Simulation summary

According to r2SCAN with spin–orbit coupling, conduction-band electrons in Mg4P6ON12 (space group I-43m) has a thermopower S with 1e+18 carriers/cm³ at 300 K of -430 μV/K, a thermopower S with 1e+19 carriers/cm³ at 300 K of -238 μV/K, a thermopower S with 1e+20 carriers/cm³ at 300 K of -83 μV/K and a thermopower S with 1e+21 carriers/cm³ at 300 K of -24 μV/K.

At the HSE06 with spin–orbit coupling level, electrons in Ba2ZnGe2O7 (space group P-421m) shows a thermopower S with 1e+18 carriers/cm³ at 300 K of -373 μV/K, a thermopower S with 1e+19 carriers/cm³ at 300 K of -185 μV/K and a thermopower S with 1e+20 carriers/cm³ at 300 K of -54 μV/K.